Sn on Hf's site next to a vacancy of O in monoclinic HfO2 in P21/c (on the O site with 3 Hf neighbours at a mean 2.08 Å, net spin 0 μB at charge +2 and 1 μB at charge +1, in a metastable form at charge +2) was studied in DFT-HSE06 (remark: one charge is never the lowest (negative U); such values missed their lab check), where its lattice relaxation energy in charge state +2, starting from the relaxed structure of charge state +1 equals 1.47 eV, its Huang–Rhys factor in charge state +2, starting from the geometry of charge state +1 equals 47, its ħΩ (charge +2, +2/+1 configuration coordinate) equals 27 meV, its lattice relaxation energy in charge state +1, starting from the relaxed structure of charge state +2 equals 1.45 eV, its Huang–Rhys factor in charge state +1, starting from the geometry of charge state +2 equals 47 and its ħΩ (charge +1, +2/+1 configuration coordinate) equals 27 meV.
Within DD-r²SCAN, interstitial Si in beta-Si3N4 in P63/m (net spin 1 μB at charge +1 and 0 μB at charge 0) (remark: the spin is unsure; such values missed their lab check) is found to have a lattice relaxation energy in charge state +1, starting from the relaxed structure of charge state 0 of 1.16 eV, a Huang–Rhys factor in charge state +1, starting from the geometry of charge state 0 of 30, a ħΩ (charge +1, +1/0 configuration coordinate) of 34 meV, a lattice relaxation energy in charge state 0, starting from the relaxed structure of charge state +1 of 0.84 eV, a Huang–Rhys factor in charge state 0, starting from the geometry of charge state +1 of 17 and a ħΩ (charge 0, +1/0 configuration coordinate) of 41 meV.
Phosphorus on the oxygen site in low quartz (SiO2) (total magnetization (μB): 0 for q = +3, 1 for q = +2) was studied in DFT-r2SCAN (remark: it has rearranged away from the named sites; one charge is never the lowest (negative U); a lower electronic state was found; an unsure charge correction; such values missed their lab check), where its lattice relaxation energy in charge state +3, starting from the relaxed structure of charge state +2 equals 1.67 eV and its lattice relaxation energy in charge state +2, starting from the relaxed structure of charge state +3 equals 2.61 eV.
The copper interstitial in c-Si (total magnetization (μB): 0 for q = +1, 1 for q = 0) was studied in HISS (remark: depends on the cell's size; such values missed their lab check), where its lattice relaxation energy in charge state +1, starting from the relaxed structure of charge state 0 equals 0.01 eV, its Huang–Rhys factor in charge state +1, starting from the geometry of charge state 0 equals 0.23, its ħΩ (charge +1, +1/0 configuration coordinate) equals 38 meV, its lattice relaxation energy in charge state 0, starting from the relaxed structure of charge state +1 equals 0.01 eV, its Huang–Rhys factor in charge state 0, starting from the geometry of charge state +1 equals 0.22 and its ħΩ (charge 0, +1/0 configuration coordinate) equals 37 meV.
Within HISS, Hg on Si's site in 4H-SiC in P63mc (on the hexagonal site of Si, net spin 2 μB at charge 0 and 1 μB at charge -1) (remark: such values missed their lab check) is found to have a lattice relaxation energy in charge state 0, starting from the relaxed structure of charge state -1 of 0.32 eV, a Huang–Rhys factor in charge state 0, starting from the geometry of charge state -1 of 8.4, a ħΩ (charge 0, 0/-1 configuration coordinate) of 30 meV, a lattice relaxation energy in charge state -1, starting from the relaxed structure of charge state 0 of 0.36 eV, a Huang–Rhys factor in charge state -1, starting from the geometry of charge state 0 of 8.5 and a ħΩ (charge -1, 0/-1 configuration coordinate) of 35 meV.
Gallium on the nitrogen site in α-GaN (total magnetization (μB): 3 for q = +1, 2 for q = 0) was studied in DFT-HSE06 (remark: such values missed their lab check), where its lattice relaxation energy in charge state +1, starting from the relaxed structure of charge state 0 equals 0.56 eV, its Huang–Rhys factor in charge state +1, starting from the geometry of charge state 0 equals 14, its ħΩ (charge +1, +1/0 configuration coordinate) equals 34 meV, its lattice relaxation energy in charge state 0, starting from the relaxed structure of charge state +1 equals 0.59 eV, its Huang–Rhys factor in charge state 0, starting from the geometry of charge state +1 equals 14 and its ħΩ (charge 0, +1/0 configuration coordinate) equals 37 meV.
Tellurium on the oxygen site in β-Ga2O3 (on O bonded to 3 Ga at 1.91 Å on average, magnetization 0 μB per cell at charge +2 and 1 μB per cell at charge +1) was studied in DD-r²SCAN (remark: a lower electronic state was found; one charge is never the lowest (negative U); such values missed their lab check), where its lattice relaxation energy in charge state +2, starting from the relaxed structure of charge state +1 equals 1.97 eV and its lattice relaxation energy in charge state +1, starting from the relaxed structure of charge state +2 equals 2.00 eV.
A defect pair of the oxygen vacancy and aluminum on the gallium site in ZnGaInO4 in #10 (no cation disorder, O site with first shell of 1 Ga + 3 In at mean distance 2.15 Å, net spin moment 0 μB in charge state +2 and 1 μB in charge state +1) was studied in DD-r²SCAN (remark: one charge is never the lowest (negative U); the pair isn't bound at some charges; such values missed their lab check), where its lattice relaxation energy in charge state +2, starting from the relaxed structure of charge state +1 equals 1.07 eV, its Huang–Rhys factor in charge state +2, starting from the geometry of charge state +1 equals 40, its ħΩ (charge +2, +2/+1 configuration coordinate) equals 22 meV, its ħΩ (charge +1, +2/+1 configuration coordinate) equals 21 meV and its emission bandwidth at 0 K for hole capture by a center of charge +1 equals 0.46 eV.
Within HISS, ruthenium on the aluminum site in wurtzite AlN in #186 (total magnetization (μB): 1 for q = +2, 0 for q = +1) (remark: such values missed their lab check) is found to have a lattice relaxation energy in charge state +2, starting from the relaxed structure of charge state +1 of 0.66 eV, a Huang–Rhys factor in charge state +2, starting from the geometry of charge state +1 of 8.8, a ħΩ (charge +2, +2/+1 configuration coordinate) of 66 meV, a lattice relaxation energy in charge state +1, starting from the relaxed structure of charge state +2 of 0.70 eV, a Huang–Rhys factor in charge state +1, starting from the geometry of charge state +2 of 9.2 and a ħΩ (charge +1, +2/+1 configuration coordinate) of 67 meV.
Within HISS, phosphorus on the oxygen site in MgO in #225 (total magnetization (μB): 1 for q = +2, 2 for q = +1) (remark: one charge is never the lowest (negative U); a lower electronic state was found; such values missed their lab check) is found to have a lattice relaxation energy in charge state +2, starting from the relaxed structure of charge state +1 of 2.07 eV and a lattice relaxation energy in charge state +1, starting from the relaxed structure of charge state +2 of 3.60 eV.
Manganese on the silicon site in zinc-blende Si0.5Ge0.5 (chemically ordered alloy, total spin moment of 2 μ_B in the +1 charge state and 3 μ_B in the 0 charge state) was studied in DFT-HSE06 (remark: may be a broken-symmetry spin state; such values missed their lab check), where its lattice relaxation energy in charge state +1, starting from the relaxed structure of charge state 0 equals 0.09 eV, its Huang–Rhys factor in charge state +1, starting from the geometry of charge state 0 equals 5.3, its ħΩ (charge +1, +1/0 configuration coordinate) equals 16 meV, its lattice relaxation energy in charge state 0, starting from the relaxed structure of charge state +1 equals 0.06 eV, its Huang–Rhys factor in charge state 0, starting from the geometry of charge state +1 equals 3.6 and its ħΩ (charge 0, +1/0 configuration coordinate) equals 17 meV.
Within DFT-HSE06, tellurium on the oxygen site in monoclinic ZrO2 (O sublattice position coordinated by 4 Zr atoms, mean separation 2.21 Å, total spin magnetization 1 μB (charge state +3), 0 μB (charge state +2), metastable state of the +2 defect) (remark: it has rearranged away from the named sites; one charge is never the lowest (negative U); such values missed their lab check) is found to have a lattice relaxation energy in charge state +3, starting from the relaxed structure of charge state +2 of 1.14 eV, a Huang–Rhys factor in charge state +3, starting from the geometry of charge state +2 of 35, a ħΩ (charge +3, +3/+2 configuration coordinate) of 28 meV, a lattice relaxation energy in charge state +2, starting from the relaxed structure of charge state +3 of 1.30 eV, a Huang–Rhys factor in charge state +2, starting from the geometry of charge state +3 of 40 and a ħΩ (charge +2, +3/+2 configuration coordinate) of 28 meV.
The ruthenium interstitial in sapphire (Al2O3) (total magnetization (μB): 2 for q = +4, 1 for q = +3) was studied in DD-r²SCAN (remark: the same atoms are lower as another defect; it has rearranged away from the named sites; an unsure charge correction; such values missed their lab check), where its lattice relaxation energy in charge state +4, starting from the relaxed structure of charge state +3 equals 1.10 eV, its Huang–Rhys factor in charge state +4, starting from the geometry of charge state +3 equals 14, its ħΩ (charge +4, +4/+3 configuration coordinate) equals 69 meV, its lattice relaxation energy in charge state +3, starting from the relaxed structure of charge state +4 equals 1.14 eV, its Huang–Rhys factor in charge state +3, starting from the geometry of charge state +4 equals 14 and its ħΩ (charge +3, +4/+3 configuration coordinate) equals 71 meV.